GAM predicts that Ca3PdIn3Ge2 (10-10) (P-62m) (12.6 Å thick) has a work function of 3.05 eV.
LDA+SOC gives a (110) film of Ti2MoAl (about 14 Å thick, with Nb for the outermost Ti) a work function of 5.01 eV.
HSEsol gives BaMn2Ge2 (100) (I4/mmm) (4.0 Å thick) a work function of 3.03 eV.
HSE06 predicts that the (100) surface of TaNi5 (C2/m) (11.4 Å film) has a work function of 4.48 eV.
PBEsol predicts that C40 tantalum digermanide (0001) (9.0 Å thick) has a work function of 4.39 eV.
HSE06 predicts that Sr2AgGe2 (010) (C2/m) (9.3 Å thick) has a work function of 2.86 eV.
HSE06 gives V9Ir (010) (C2/m) (6.3 Å thick) a work function of 4.95 eV.
LDA gives Ba2Cu3O5 (100) (Cmmm) (4.0 Å thick) a work function of 4.03 eV.
r2SCAN gives a Cl-for-S substitution (site 1 of 3) in a sheet of TaWS3Se (site fraction 1/18) (remark: doubtful) a work function of 5.60 eV.
LDA gives TaNiGe (010) (Pnma) (5.6 Å thick) a work function of 4.75 eV.
PBEsol gives SrTaIr (100) (P4/nmm) (4.5 Å thick) a work function of 2.58 eV.
PBEsol predicts that NbV5W4 (110) (P4/mmm) (8.6 Å thick) has a work function of 4.81 eV.